DFT results

## rhombohedral Sb2Te3 (R-3m), tin replacing tellurium, at the 6c position, 3 × Sb at ⟨d⟩ = 3.00 Å
DD-RSH-CAM results
shortest Sn–Sb bond length, q = -2: 2.98 angstrom
distance of the Sn atom from the lattice site, charge -2: 0.50 angstrom

## cubic AlSb, tin replacing aluminum
HSE06 results
shortest Sn–Sb bond length, q = 0: 2.84 angstrom
distance of the Sn atom from the lattice site, charge 0: 0.06 angstrom
shortest Sn–Sb bond length, q = -1: 2.83 angstrom
distance of the Sn atom from the lattice site, charge -1: 1.67 angstrom